First-principles data

formula; case; functional; remark; result
the reaction MoO2Br2* → MoO2Br* + Br* on Mo(110) precovered with 5.3 Br per nm²; 1.12 nm² cell; RPBE//rev-vdW-DF2; "the layer rearranges into a higher form than its reference, and a lower one may exist; the barrier may be too high, as the path starts above the reactants' lowest state"; E_TS − E_IS, with the adsorbed reactant as initial state 0.26 eV
*SiHOC(CF3)(CHC(CF3)(O)) dissociation to *hfac + *SiH on Ru(0001); hfac: hexafluoroacetylacetonate; optB88-vdW//rev-vdW-DF2; the same calculation in rev-vdW-DF2 missed its lab check; E_TS − E_IS, with the adsorbed reactant as initial state 0.34 eV
Rh(211): C2H6* → 2 CH3*; -; r2SCAN+rVV10//rev-vdW-DF2; "the same calculation in rev-vdW-DF2 missed its lab check; the slab's lower magnetic state isn't used"; "E_TS − E_IS, with the adsorbed reactant as initial state 1.50 eV; transition-state energy referenced to the vapor-phase reactant 0.94 eV"